Relaxed structures from a DFT study of interstitial O near the interface of SiO2 on 4H-SiC(11-20)

They can include metastable forms and reference structures, such as a clean host or a free molecule. Learned potentials proposed many of the starting structures, and made any amorphous part.

A periodic cell (C80H4O58Si106, charge -1, net moment 1 μB), relaxed in r2SCAN:
248
Lattice="10.6618 0 0 0 10.0772 0 0.455 0.5969 26.1351" pbc="T T T"
C 8.107 2.125 0.521
Si 2.81 0.164 0.608
C 2.83 2.09 0.579
C 6.42 9.533 0.617
Si 8.121 0.224 0.711
Si 4.577 5.204 0.723
C 4.556 7.091 0.664
C 10.053 7.233 0.737
Si 6.346 7.637 0.662
C 1.089 9.524 0.746
Si 1.024 2.643 0.753
Si 6.335 2.737 0.767
C 0.936 4.541 0.771
C 6.341 4.609 0.811
Si 9.923 5.364 0.778
Si 1.178 7.68 0.881
Si 9.025 2.741 2.131
Si 0.13 0.183 2.216
Si 5.452 0.162 2.161
Si 3.701 2.68 2.18
C 3.689 4.564 2.239
C 7.275 7.12 2.219
Si 3.723 7.725 2.248
Si 9.051 7.783 2.23
C 3.678 9.629 2.188
C 9.018 9.67 2.226
C 0.125 2.067 2.251
C 5.466 2.051 2.256
C 9.032 4.632 2.263
Si 1.915 5.174 2.282
Si 7.253 5.236 2.303
C 1.986 7.045 2.367
Si 2.805 0.179 3.742
C 2.798 2.072 3.735
C 8.139 2.1 3.716
C 6.361 9.628 3.722
Si 8.133 0.207 3.756
Si 1.016 2.692 3.787
Si 6.356 2.694 3.78
C 1.021 4.574 3.812
C 6.354 4.585 3.809
Si 4.582 5.211 3.781
Si 9.915 5.225 3.802
C 4.616 7.112 3.773
C 9.92 7.127 3.78
Si 1.041 7.731 3.82
Si 6.384 7.744 3.763
C 1.032 9.621 3.757
Si 0.139 0.18 5.306
Si 5.47 0.179 5.283
C 0.134 2.071 5.319
C 5.469 2.072 5.311
Si 3.689 2.695 5.29
Si 9.022 2.705 5.29
C 3.693 4.585 5.315
C 9.024 4.593 5.327
Si 1.918 5.215 5.337
Si 7.247 5.22 5.334
C 1.927 7.111 5.344
C 7.259 7.117 5.307
Si 3.705 7.736 5.308
Si 9.03 7.746 5.316
C 3.693 9.625 5.285
C 9.019 9.637 5.296
Si 2.804 0.179 6.833
Si 8.134 0.184 6.84
C 2.801 2.074 6.829
C 8.132 2.079 6.833
C 4.591 7.113 6.839
Si 6.365 7.739 6.845
C 1.026 9.628 6.845
C 6.358 9.628 6.826
Si 1.023 2.698 6.862
Si 6.354 2.699 6.855
C 1.028 4.587 6.868
C 6.359 4.588 6.864
Si 4.584 5.218 6.856
Si 9.915 5.222 6.863
C 9.92 7.118 6.852
Si 1.035 7.739 6.871
C 5.465 2.075 8.389
C 10.794 2.078 8.402
Si 3.686 2.698 8.376
Si 9.019 2.702 8.387
C 3.696 4.587 8.389
C 9.027 4.591 8.391
Si 1.92 5.22 8.408
Si 7.251 5.22 8.4
C 1.924 7.116 8.4
C 7.256 7.116 8.379
Si 3.701 7.736 8.379
Si 9.032 7.741 8.393
C 3.691 9.625 8.366
C 9.021 9.63 8.376
Si 5.467 10.257 8.376
Si 10.798 10.261 8.392
C 2.793 2.071 9.9
C 8.126 2.078 9.922
Si 6.35 2.7 9.94
C 1.035 4.59 9.942
C 6.365 4.588 9.935
Si 4.588 5.216 9.933
Si 9.922 5.222 9.93
C 4.596 7.109 9.9
C 9.928 7.117 9.923
Si 1.039 7.742 9.945
Si 6.372 7.739 9.921
C 1.02 9.634 9.928
C 6.354 9.629 9.91
Si 2.798 10.255 9.911
Si 8.132 10.258 9.921
Si 1.018 2.703 9.955
Si 3.673 2.695 11.439
C 7.286 7.116 11.445
Si 3.706 7.723 11.437
C 3.686 9.615 11.434
C 5.45 2.079 11.476
C 10.779 2.093 11.511
Si 9.01 2.704 11.468
C 3.7 4.576 11.463
C 9.039 4.592 11.46
Si 1.931 5.227 11.488
Si 7.262 5.22 11.474
C 1.93 7.12 11.47
Si 9.059 7.746 11.474
C 9.017 9.633 11.45
Si 5.45 10.263 11.451
Si 10.792 10.268 11.483
C 2.74 2.049 12.911
C 4.651 7.051 12.906
C 8.089 2.059 12.993
Si 6.335 2.702 13.04
C 6.381 4.584 13.024
Si 4.598 5.177 13.017
Si 9.955 5.244 12.987
C 9.956 7.127 13.017
Si 6.382 7.75 12.962
C 1.007 9.632 13.01
C 6.321 9.641 12.972
Si 2.772 10.244 12.968
Si 8.094 10.238 12.987
Si 1.024 2.743 13.073
C 1.086 4.638 13.051
Si 1.091 7.755 13.065
Si 3.567 2.613 14.442
Si 8.981 2.739 14.448
Si 3.821 7.693 14.405
C 3.739 9.536 14.425
C 9.031 4.618 14.488
Si 7.284 5.313 14.513
C 7.253 7.175 14.513
Si 9.02 7.711 14.548
C 8.989 9.568 14.464
Si 10.712 10.208 14.528
C 5.356 2.05 14.558
C 10.726 2.036 14.59
C 3.729 4.513 14.596
Si 1.997 5.376 14.62
C 2.074 7.241 14.573
Si 5.456 10.232 14.555
H 8.502 9.953 15.368
H 2.867 2.109 15.636
O 4.735 7.296 15.744
O 3.07 9.617 15.703
O 0.944 5.006 15.797
O 6.194 9.486 15.824
O 5.487 2.701 15.869
O 6.425 5.024 15.875
Si 10.019 5.317 15.935
O 9.666 6.916 15.872
O 0.521 9.438 15.872
O 8.454 2.337 15.966
O 0.342 2.413 16.001
Si 4.983 4.286 16
Si 6.271 7.839 15.981
Si 1.848 8.551 16.24
Si 9.692 2.793 16.947
O 9.602 4.411 17.23
O 1.599 7.266 17.28
O 4.34 4.571 17.442
O 6.875 7.509 17.455
O 2.139 9.447 17.81
O 9.69 2.034 18.338
Si 1.81 7.908 18.795
Si 7.114 8.16 18.934
Si 4.532 4.199 18.995
O 8.555 8.89 18.974
O 4.145 2.655 19.238
O 3.449 7.908 19.2
O 5.857 9.156 19.174
O 0.535 8.842 19.338
O 6.091 4.358 19.383
O 1.456 6.609 19.821
Si 9.302 2.085 19.901
O 3.639 5.117 19.942
Si 4.42 8.975 19.9
O 3.602 10.335 19.875
Si 9.793 9.184 19.996
O 7.748 2.454 20.099
O 1.75 2.151 20.211
O 7.126 7.121 20.176
Si 3.311 1.752 20.267
O 9.66 0.642 20.48
Si 6.898 3.711 20.627
O 10.127 3.188 20.732
Si 2.406 5.752 20.774
Si 0.965 3.059 21.293
O 7.79 4.882 21.28
O 9.659 8.39 21.393
O 4.7 8.565 21.442
O 1.574 4.535 21.453
Si 7.171 6.337 21.59
O 3.704 1.936 21.827
O 5.892 3.259 21.787
O 3.045 6.582 22.03
O 5.671 6.258 22.209
Si 4.441 7.299 22.401
Si 5.019 2.261 22.674
O 1.013 2.329 22.76
O 8.083 6.986 22.765
Si 8.955 8.344 22.826
O 5.867 0.936 22.996
O 7.957 9.569 23.158
Si 7.164 0.669 23.92
O 8.066 2.024 23.932
O 4.437 7.85 23.927
O 10.114 8.281 23.968
O 4.583 2.945 24.062
Si 0.866 3.142 24.143
O 10.041 3.775 24.052
O 2.235 4.027 24.337
O 7.594 4.563 24.436
Si 8.643 3.303 24.739
Si 3.647 3.687 25.122
Si 3.972 8.344 25.374
Si 10.303 8.985 25.4
O 6.466 10.487 25.391
O 4.311 5.119 25.543
Si 7.77 5.804 25.495
O 7.452 7.429 25.469
O 0.975 9.955 25.518
O 3.874 9.985 25.473
O 9.158 10.125 25.531
O 0.772 2.457 25.619
H 6.021 2.892 25.743
O 9.38 5.664 25.676
O 2.479 7.743 25.704
H 1.916 5.538 26.036

A periodic cell (C80H4O58Si106, charge -1, net moment 1 μB), relaxed in r2SCAN:
248
Lattice="10.6618 0 0 0 10.0772 0 0.455 0.5969 26.1351" pbc="T T T"
C 8.095 2.131 0.528
Si 2.793 0.171 0.622
C 2.798 2.092 0.603
C 6.411 9.534 0.606
Si 8.112 0.228 0.709
Si 4.56 5.197 0.712
C 4.539 7.089 0.652
C 10.042 7.237 0.736
Si 6.331 7.64 0.655
Si 0.997 2.642 0.758
Si 6.321 2.739 0.765
C 0.919 4.542 0.773
C 6.325 4.612 0.814
Si 9.91 5.369 0.781
C 1.077 9.527 0.757
Si 1.164 7.683 0.887
Si 9.009 2.742 2.136
Si 0.116 0.183 2.221
Si 5.441 0.163 2.155
Si 3.684 2.68 2.186
C 3.675 4.564 2.236
C 7.262 7.12 2.214
Si 3.711 7.723 2.244
Si 9.038 7.784 2.227
C 3.668 9.628 2.193
C 9.005 9.67 2.227
C 0.105 2.067 2.258
C 5.45 2.051 2.255
C 9.018 4.633 2.265
Si 1.902 5.173 2.281
Si 7.24 5.237 2.303
C 1.975 7.043 2.368
Si 2.796 0.176 3.746
C 2.787 2.068 3.741
C 8.125 2.098 3.72
C 6.351 9.626 3.72
Si 8.122 0.205 3.756
Si 1.005 2.689 3.789
Si 6.343 2.691 3.78
C 1.011 4.571 3.813
C 6.343 4.582 3.809
Si 4.572 5.209 3.777
Si 9.904 5.223 3.802
C 4.607 7.109 3.769
C 9.91 7.125 3.777
Si 1.031 7.729 3.82
Si 6.374 7.742 3.759
C 1.022 9.619 3.76
Si 0.131 0.175 5.307
Si 5.462 0.174 5.283
C 0.125 2.066 5.321
C 5.46 2.067 5.313
Si 3.681 2.69 5.293
Si 9.012 2.7 5.29
C 3.685 4.58 5.314
C 9.016 4.588 5.326
Si 1.91 5.209 5.335
Si 7.239 5.215 5.332
C 1.92 7.106 5.342
C 7.251 7.112 5.303
Si 3.698 7.73 5.305
Si 9.022 7.741 5.313
C 3.686 9.619 5.289
C 9.011 9.632 5.296
Si 2.799 0.172 6.837
Si 8.128 0.177 6.84
C 2.795 2.067 6.832
C 8.126 2.072 6.834
C 4.586 7.105 6.837
C 9.915 7.111 6.847
Si 6.36 7.732 6.841
C 1.021 9.62 6.845
C 6.352 9.62 6.827
Si 1.017 2.691 6.861
Si 6.349 2.691 6.854
C 1.024 4.579 6.867
C 6.354 4.58 6.862
Si 4.579 5.21 6.853
Si 9.91 5.214 6.859
Si 1.03 7.732 6.867
C 5.462 2.065 8.391
C 10.791 2.068 8.4
Si 3.684 2.687 8.378
Si 9.016 2.692 8.385
C 3.694 4.576 8.389
C 9.025 4.581 8.387
Si 1.918 5.209 8.404
Si 7.249 5.21 8.396
C 1.923 7.105 8.393
C 7.253 7.106 8.375
Si 3.699 7.726 8.376
Si 9.029 7.732 8.387
C 3.688 9.615 8.373
C 9.017 9.621 8.377
Si 5.464 10.248 8.379
Si 10.794 10.252 8.391
C 2.794 2.059 9.903
C 8.126 2.066 9.919
Si 6.35 2.686 9.941
C 1.036 4.577 9.94
C 6.366 4.575 9.931
Si 4.591 5.203 9.931
Si 9.922 5.208 9.924
C 4.597 7.098 9.896
C 9.928 7.104 9.915
Si 1.038 7.73 9.932
Si 6.372 7.727 9.916
C 1.019 9.621 9.928
C 6.352 9.617 9.915
Si 2.797 10.243 9.92
Si 8.129 10.248 9.921
Si 1.018 2.689 9.951
Si 3.677 2.678 11.441
C 7.287 7.101 11.437
Si 3.712 7.711 11.431
C 5.453 2.064 11.481
C 10.783 2.078 11.502
Si 9.011 2.687 11.466
C 3.706 4.561 11.465
C 9.044 4.577 11.451
Si 1.939 5.208 11.483
Si 7.267 5.203 11.467
C 1.937 7.103 11.455
Si 9.059 7.733 11.462
C 3.686 9.601 11.454
C 9.015 9.619 11.452
Si 5.451 10.25 11.461
Si 10.79 10.258 11.479
C 2.748 2.035 12.915
C 4.659 7.031 12.897
C 8.095 2.043 12.986
Si 6.348 2.681 13.045
C 1.096 4.619 13.049
C 6.39 4.564 13.016
Si 4.61 5.152 13.019
Si 9.962 5.224 12.976
C 9.963 7.109 12.998
Si 1.079 7.742 13.012
Si 6.395 7.732 12.957
C 1.006 9.618 13.008
C 6.316 9.623 12.988
Si 2.772 10.233 12.994
Si 8.096 10.226 12.995
Si 1.023 2.72 13.067
Si 9.003 2.717 14.449
Si 3.863 7.675 14.395
Si 3.576 2.589 14.451
C 9.054 4.599 14.468
Si 7.313 5.285 14.496
C 7.274 7.147 14.497
C 2.085 7.203 14.522
Si 9.037 7.689 14.538
C 3.732 9.516 14.48
C 9 9.547 14.47
Si 10.706 10.229 14.522
C 5.366 2.029 14.57
C 10.739 2.043 14.579
C 3.742 4.492 14.612
Si 2.004 5.321 14.61
Si 5.461 10.211 14.587
H 8.508 9.932 15.372
H 2.867 2.068 15.635
O 4.762 7.242 15.725
O 0.985 5.066 15.839
O 9.717 6.896 15.844
O 6.205 9.441 15.837
O 3.074 9.466 15.807
O 8.454 2.277 15.915
O 0.281 2.502 15.943
O 5.476 2.668 15.889
O 6.459 4.985 15.851
Si 10.029 5.269 15.931
O 0.573 9.457 15.862
Si 5.019 4.263 16.021
Si 6.3 7.792 15.97
Si 1.792 8.398 15.958
Si 9.591 2.739 17.077
O 9.583 4.415 17.213
O 1.679 7.582 17.333
O 6.922 7.43 17.423
O 4.462 4.584 17.486
O 10.412 1.975 18.306
O 8.432 2.449 18.372
Si 1.758 7.775 18.933
Si 7.183 8.059 18.909
O 8.647 8.751 18.927
Si 4.623 4.237 19.054
O 3.331 8.062 19.181
O 5.899 9.021 19.152
O 3.884 2.857 19.348
O 0.655 8.886 19.342
O 6.175 4.128 19.464
O 3.809 10.458 19.608
Si 9.197 2.139 19.81
O 1.467 6.439 19.807
Si 4.44 9.021 19.841
O 3.871 5.364 19.924
Si 9.844 9.211 19.946
O 7.182 7.022 20.145
O 9.614 0.656 20.32
Si 3.277 1.712 20.276
O 1.681 1.851 20.302
O 10.154 3.219 20.619
O 7.791 2.327 20.71
Si 6.882 3.617 20.846
Si 2.523 5.66 20.768
Si 0.939 2.947 21.23
O 1.805 4.324 21.304
O 7.723 4.858 21.437
O 9.751 8.446 21.371
O 4.579 8.634 21.405
Si 7.175 6.348 21.614
O 3.701 1.728 21.836
O 5.691 3.353 21.904
O 3.019 6.57 22.03
O 5.669 6.383 22.217
Si 4.396 7.36 22.382
Si 4.954 2.191 22.713
O 8.128 7.037 22.728
O 0.947 2.34 22.758
Si 9.009 8.384 22.79
O 5.903 0.929 22.983
O 8.013 9.603 23.134
Si 7.197 0.678 23.908
O 4.376 7.909 23.904
O 8.077 2.041 23.953
O 10.145 8.298 23.957
O 4.467 2.789 24.124
Si 0.838 3.154 24.138
O 10.029 3.819 24.072
O 2.209 4.037 24.334
O 7.574 4.576 24.443
Si 8.635 3.325 24.748
Si 3.606 3.663 25.138
Si 3.949 8.363 25.374
Si 10.303 8.991 25.396
O 6.474 10.476 25.372
O 4.311 5.087 25.53
Si 7.752 5.813 25.501
O 7.432 7.434 25.46
O 0.971 9.963 25.527
O 3.863 10.001 25.487
O 9.154 10.127 25.532
O 0.753 2.463 25.616
H 6.01 2.893 25.738
O 9.36 5.678 25.685
O 2.463 7.75 25.708
H 1.898 5.535 26.036

A periodic cell (C80H4O58Si106, charge -1, net moment 1 μB), relaxed in r2SCAN:
248
Lattice="10.6618 0 0 0 10.0772 0 0.455 0.5969 26.1351" pbc="T T T"
C 8.095 2.131 0.528
Si 2.793 0.171 0.622
C 2.798 2.092 0.602
C 6.411 9.534 0.606
Si 8.112 0.227 0.709
Si 4.56 5.197 0.712
C 4.54 7.089 0.652
C 10.042 7.237 0.736
Si 6.331 7.64 0.655
Si 0.997 2.642 0.758
Si 6.321 2.739 0.765
C 0.919 4.542 0.773
C 6.325 4.612 0.814
Si 9.91 5.369 0.781
C 1.077 9.527 0.756
Si 1.164 7.683 0.887
Si 9.009 2.742 2.136
Si 0.116 0.183 2.221
Si 5.442 0.163 2.155
Si 3.684 2.68 2.186
C 3.675 4.564 2.236
C 7.262 7.12 2.214
Si 3.711 7.723 2.244
Si 9.039 7.784 2.227
C 3.668 9.627 2.193
C 9.005 9.67 2.227
C 0.105 2.067 2.258
C 5.451 2.051 2.255
C 9.018 4.633 2.265
Si 1.902 5.173 2.281
Si 7.24 5.237 2.303
C 1.975 7.043 2.368
Si 2.796 0.176 3.746
C 2.787 2.068 3.741
C 8.126 2.098 3.72
C 6.351 9.626 3.72
Si 8.122 0.205 3.756
Si 1.005 2.689 3.789
Si 6.343 2.691 3.78
C 1.011 4.57 3.813
C 6.343 4.582 3.809
Si 4.572 5.208 3.777
Si 9.904 5.223 3.802
C 4.607 7.108 3.769
C 9.91 7.125 3.777
Si 1.031 7.728 3.82
Si 6.375 7.742 3.759
C 1.022 9.618 3.76
Si 0.131 0.175 5.306
Si 5.462 0.174 5.283
C 0.125 2.066 5.321
C 5.46 2.067 5.313
Si 3.681 2.689 5.293
Si 9.013 2.7 5.29
C 3.685 4.58 5.314
C 9.016 4.588 5.326
Si 1.91 5.209 5.335
Si 7.239 5.215 5.332
C 1.92 7.105 5.342
C 7.251 7.112 5.303
Si 3.698 7.73 5.305
Si 9.022 7.741 5.313
C 3.686 9.619 5.289
C 9.011 9.632 5.296
Si 2.799 0.172 6.837
Si 8.129 0.177 6.84
C 2.795 2.066 6.832
C 8.126 2.071 6.833
C 4.586 7.105 6.837
C 9.915 7.111 6.847
Si 6.36 7.732 6.841
C 1.021 9.62 6.845
C 6.352 9.62 6.827
Si 1.017 2.69 6.861
Si 6.349 2.691 6.854
C 1.024 4.579 6.867
C 6.354 4.58 6.862
Si 4.579 5.21 6.853
Si 9.911 5.214 6.859
Si 1.03 7.731 6.867
C 5.462 2.065 8.391
C 10.792 2.068 8.4
Si 3.684 2.687 8.378
Si 9.016 2.692 8.385
C 3.694 4.576 8.389
C 9.025 4.58 8.387
Si 1.919 5.208 8.404
Si 7.249 5.21 8.396
C 1.923 7.105 8.393
C 7.253 7.106 8.374
Si 3.699 7.726 8.376
Si 9.029 7.732 8.387
C 3.688 9.615 8.373
C 9.017 9.621 8.376
Si 5.464 10.247 8.378
Si 10.794 10.251 8.391
C 2.794 2.058 9.903
C 8.126 2.065 9.918
Si 6.35 2.686 9.941
C 1.036 4.577 9.94
C 6.366 4.575 9.931
Si 4.591 5.203 9.931
Si 9.923 5.208 9.924
C 4.597 7.097 9.896
C 9.928 7.104 9.915
Si 1.038 7.73 9.932
Si 6.372 7.727 9.915
C 1.019 9.621 9.928
C 6.352 9.617 9.915
Si 2.797 10.242 9.92
Si 8.129 10.248 9.921
Si 1.018 2.689 9.951
Si 3.677 2.677 11.441
C 7.288 7.101 11.437
Si 3.712 7.71 11.431
C 5.453 2.063 11.48
C 10.783 2.078 11.502
Si 9.011 2.687 11.466
C 3.706 4.56 11.465
C 9.044 4.576 11.451
Si 1.939 5.208 11.483
Si 7.267 5.202 11.467
C 1.937 7.102 11.454
Si 9.059 7.733 11.462
C 3.686 9.601 11.454
C 9.015 9.619 11.452
Si 5.451 10.249 11.461
Si 10.79 10.257 11.478
C 2.748 2.034 12.915
C 4.659 7.03 12.896
C 8.095 2.043 12.986
Si 6.348 2.68 13.045
C 1.096 4.619 13.049
C 6.39 4.564 13.016
Si 4.61 5.152 13.019
Si 9.962 5.224 12.976
C 9.963 7.109 12.998
Si 1.08 7.742 13.012
Si 6.395 7.732 12.957
C 1.006 9.618 13.008
C 6.316 9.623 12.988
Si 2.772 10.232 12.994
Si 8.096 10.226 12.995
Si 1.023 2.72 13.067
Si 9.003 2.717 14.449
Si 3.863 7.674 14.395
Si 3.576 2.588 14.451
C 9.054 4.599 14.468
Si 7.313 5.284 14.496
C 7.274 7.147 14.497
C 2.085 7.203 14.522
Si 9.037 7.688 14.538
C 3.732 9.516 14.48
C 9 9.546 14.47
Si 10.706 10.229 14.522
C 5.366 2.028 14.57
C 10.739 2.042 14.578
C 3.742 4.491 14.612
Si 2.004 5.32 14.61
Si 5.461 10.211 14.587
H 8.509 9.932 15.372
H 2.867 2.067 15.635
O 4.762 7.242 15.725
O 0.985 5.066 15.839
O 9.717 6.896 15.844
O 6.205 9.44 15.837
O 3.074 9.465 15.807
O 8.454 2.277 15.915
O 0.281 2.501 15.942
O 5.476 2.667 15.889
O 6.459 4.984 15.851
Si 10.029 5.268 15.931
O 0.573 9.457 15.862
Si 5.019 4.262 16.021
Si 6.3 7.792 15.97
Si 1.792 8.397 15.958
Si 9.591 2.738 17.077
O 9.582 4.415 17.213
O 1.68 7.582 17.333
O 6.923 7.429 17.423
O 4.462 4.584 17.486
O 10.412 1.974 18.305
O 8.433 2.448 18.372
Si 1.759 7.776 18.933
Si 7.184 8.058 18.909
O 8.648 8.75 18.927
Si 4.624 4.237 19.054
O 3.332 8.063 19.18
O 5.9 9.02 19.152
O 3.883 2.858 19.348
O 0.655 8.886 19.342
O 6.175 4.128 19.464
O 3.811 10.459 19.609
Si 9.197 2.139 19.81
O 1.468 6.439 19.807
Si 4.441 9.021 19.841
O 3.872 5.365 19.924
Si 9.845 9.211 19.946
O 7.182 7.022 20.145
O 9.614 0.655 20.321
Si 3.277 1.712 20.276
O 1.681 1.85 20.302
O 10.154 3.218 20.618
O 7.791 2.326 20.711
Si 6.882 3.617 20.846
Si 2.524 5.66 20.768
Si 0.939 2.946 21.229
O 1.806 4.324 21.304
O 7.724 4.858 21.437
O 9.751 8.446 21.371
O 4.58 8.633 21.405
Si 7.176 6.347 21.614
O 3.701 1.728 21.836
O 5.691 3.353 21.905
O 3.02 6.57 22.031
O 5.67 6.382 22.218
Si 4.396 7.36 22.382
Si 4.954 2.192 22.714
O 8.128 7.036 22.728
O 0.947 2.34 22.758
Si 9.01 8.384 22.79
O 5.903 0.929 22.983
O 8.013 9.603 23.134
Si 7.197 0.678 23.907
O 4.376 7.909 23.904
O 8.077 2.04 23.953
O 10.145 8.298 23.957
O 4.468 2.789 24.125
Si 0.839 3.155 24.137
O 10.029 3.819 24.072
O 2.21 4.038 24.334
O 7.574 4.576 24.443
Si 8.636 3.325 24.747
Si 3.606 3.664 25.138
Si 3.949 8.363 25.374
Si 10.303 8.991 25.396
O 6.475 10.476 25.372
O 4.311 5.088 25.53
Si 7.752 5.813 25.501
O 7.432 7.434 25.46
O 0.972 9.963 25.527
O 3.863 10.001 25.487
O 9.154 10.127 25.532
O 0.753 2.463 25.616
H 6.01 2.892 25.738
O 9.36 5.678 25.685
O 2.463 7.751 25.708
H 1.898 5.535 26.036

A periodic cell (C80H4O58Si106), relaxed in r2SCAN:
248
Lattice="10.6618 0 0 0 10.0772 0 0.455 0.5969 26.1351" pbc="T T T"
C 8.115 2.12 0.522
Si 2.815 0.167 0.626
C 2.846 2.089 0.588
C 6.431 9.526 0.623
Si 8.131 0.219 0.716
Si 4.588 5.202 0.726
C 4.564 7.09 0.662
C 10.06 7.23 0.74
Si 6.357 7.631 0.666
Si 1.044 2.651 0.797
Si 6.341 2.733 0.768
C 0.947 4.544 0.791
C 6.352 4.604 0.814
Si 9.934 5.361 0.787
C 1.096 9.524 0.757
Si 1.186 7.679 0.889
Si 9.032 2.737 2.137
Si 0.136 0.18 2.227
Si 5.457 0.157 2.164
Si 3.712 2.678 2.189
C 3.696 4.562 2.242
C 7.28 7.114 2.223
Si 9.056 7.778 2.234
C 3.683 9.625 2.197
C 9.025 9.666 2.229
C 5.474 2.045 2.256
C 0.131 2.064 2.274
C 9.037 4.627 2.267
Si 1.923 5.174 2.296
Si 7.26 5.23 2.308
Si 3.729 7.722 2.253
C 1.992 7.043 2.373
Si 2.807 0.174 3.749
C 2.801 2.066 3.739
C 8.14 2.094 3.716
C 6.364 9.621 3.725
Si 8.134 0.201 3.757
Si 1.02 2.687 3.802
Si 6.359 2.688 3.782
C 1.025 4.569 3.821
C 6.356 4.578 3.811
Si 4.586 5.206 3.785
Si 9.918 5.219 3.806
C 4.619 7.105 3.777
C 9.923 7.12 3.783
Si 1.043 7.726 3.825
Si 6.386 7.738 3.766
C 1.034 9.615 3.765
Si 0.137 0.172 5.308
Si 5.467 0.171 5.284
C 0.131 2.063 5.326
C 5.467 2.063 5.31
Si 3.689 2.687 5.292
Si 9.02 2.697 5.288
C 3.692 4.578 5.317
C 9.023 4.584 5.327
Si 1.918 5.208 5.342
Si 7.247 5.212 5.335
C 1.926 7.103 5.349
C 7.257 7.108 5.31
Si 3.704 7.728 5.311
Si 9.028 7.738 5.316
C 3.692 9.617 5.292
C 9.017 9.628 5.297
Si 2.799 0.169 6.836
Si 8.127 0.174 6.836
C 2.795 2.064 6.829
C 8.125 2.068 6.826
C 4.586 7.102 6.844
Si 6.36 7.729 6.844
C 1.021 9.617 6.848
C 6.351 9.617 6.829
Si 1.018 2.688 6.862
Si 6.349 2.688 6.851
C 1.023 4.577 6.871
C 6.353 4.577 6.863
Si 4.58 5.207 6.855
Si 9.911 5.212 6.859
C 9.915 7.108 6.852
Si 1.03 7.729 6.87
C 5.454 2.062 8.386
C 10.784 2.065 8.399
Si 3.677 2.685 8.373
Si 9.009 2.69 8.372
C 3.686 4.574 8.389
C 9.018 4.578 8.384
Si 1.912 5.207 8.406
Si 7.242 5.208 8.395
C 1.916 7.103 8.401
C 7.247 7.103 8.381
Si 3.692 7.724 8.378
Si 9.022 7.729 8.386
C 3.681 9.612 8.376
C 9.011 9.617 8.375
Si 5.457 10.245 8.375
Si 10.787 10.248 8.388
C 2.779 2.055 9.898
C 8.11 2.062 9.9
Si 1.006 2.687 9.945
Si 6.334 2.684 9.932
C 1.021 4.575 9.942
C 6.351 4.573 9.93
Si 4.576 5.201 9.928
Si 9.909 5.208 9.917
C 4.583 7.095 9.903
C 9.915 7.102 9.92
Si 1.024 7.727 9.934
Si 6.358 7.725 9.915
C 1.006 9.618 9.929
C 6.338 9.615 9.916
Si 2.783 10.24 9.916
Si 8.115 10.244 9.911
Si 3.654 2.675 11.432
Si 8.99 2.686 11.432
C 9.022 4.576 11.443
C 7.267 7.1 11.444
Si 3.692 7.708 11.433
C 8.996 9.616 11.447
C 5.427 2.061 11.473
C 10.761 2.075 11.499
C 3.683 4.557 11.461
Si 1.918 5.206 11.482
Si 7.244 5.203 11.462
C 1.917 7.099 11.464
Si 9.039 7.732 11.459
C 3.666 9.598 11.456
Si 5.43 10.247 11.454
Si 10.771 10.253 11.471
C 2.72 2.029 12.911
C 8.057 2.036 12.936
C 4.63 7.03 12.906
Si 6.31 2.681 13.03
C 6.356 4.564 13.013
Si 4.575 5.153 13.009
Si 9.937 5.232 12.957
C 9.939 7.111 13.004
Si 1.058 7.736 13.016
Si 6.366 7.733 12.957
C 0.985 9.611 13.007
C 6.288 9.623 12.988
Si 2.75 10.226 12.992
Si 8.068 10.218 12.978
Si 1.001 2.718 13.054
C 1.064 4.616 13.052
Si 3.545 2.587 14.441
Si 8.946 2.736 14.356
C 9.013 4.606 14.44
Si 3.836 7.669 14.408
Si 7.263 5.289 14.489
C 7.239 7.149 14.504
C 2.05 7.194 14.547
Si 9.001 7.681 14.537
C 3.702 9.512 14.486
C 8.967 9.542 14.465
Si 10.673 10.205 14.504
C 5.335 2.033 14.567
C 10.68 2.021 14.552
C 3.696 4.492 14.597
Si 1.953 5.313 14.621
Si 5.432 10.214 14.584
H 8.476 9.928 15.366
H 2.835 2.068 15.626
O 4.739 7.251 15.744
O 8.326 2.348 15.817
O 0.912 5.026 15.846
O 3.042 9.47 15.815
O 6.181 9.456 15.84
O 5.427 2.682 15.889
O 6.415 4.99 15.855
Si 9.956 5.254 15.917
O 9.659 6.876 15.864
O 0.539 9.459 15.861
O 10.909 2.419 15.963
Si 4.963 4.279 15.993
Si 6.276 7.809 15.977
Si 1.763 8.402 15.969
Si 9.543 2.7 16.876
O 9.46 4.328 17.177
O 4.339 4.628 17.432
O 6.917 7.479 17.439
O 1.641 7.606 17.363
O 9.22 1.446 17.915
O 10.245 2.336 18.628
Si 7.14 8.133 18.918
Si 4.546 4.282 18.987
Si 1.719 7.786 18.962
O 8.596 8.853 18.986
O 5.838 9.085 19.126
O 3.301 8.023 19.235
O 4.012 2.802 19.268
O 6.115 4.338 19.351
O 0.621 8.917 19.367
O 3.664 10.423 19.633
O 3.743 5.304 19.922
O 1.394 6.462 19.854
Si 4.397 9.028 19.854
Si 9.819 9.202 20.006
Si 9.42 2.169 20.085
O 7.875 2.561 20.061
Si 3.313 1.756 20.248
O 7.144 7.113 20.166
O 1.726 2.037 20.313
O 9.668 0.654 20.493
Si 6.916 3.731 20.616
Si 2.472 5.719 20.824
O 10.191 3.191 21.043
O 7.757 4.905 21.316
Si 1.075 2.983 21.446
O 9.72 8.391 21.392
O 4.627 8.657 21.41
O 1.787 4.425 21.492
Si 7.163 6.372 21.602
O 5.899 3.202 21.729
O 3.764 1.809 21.793
O 3.02 6.657 22.028
O 5.649 6.348 22.187
Si 4.422 7.388 22.393
Si 5.043 2.223 22.666
O 8.098 7.014 22.754
Si 8.993 8.355 22.827
O 1.145 2.255 22.895
O 5.905 0.921 23.012
O 8.006 9.59 23.134
Si 7.206 0.665 23.936
O 8.089 2.03 23.929
O 4.431 7.917 23.914
O 4.56 2.954 24.013
O 10.143 8.281 23.97
O 10.074 3.747 24.057
Si 0.893 3.126 24.227
O 2.235 4.047 24.394
O 7.619 4.565 24.432
Si 8.664 3.303 24.75
Si 3.667 3.682 25.131
Si 3.978 8.363 25.386
Si 10.314 8.984 25.409
O 6.488 10.476 25.392
O 4.34 5.112 25.537
Si 7.787 5.798 25.505
O 7.467 7.423 25.471
O 0.979 9.962 25.529
O 3.886 10.002 25.486
O 9.159 10.119 25.527
O 0.77 2.45 25.688
H 6.026 2.892 25.738
O 9.399 5.652 25.679
O 2.489 7.752 25.706
H 1.931 5.534 26.057
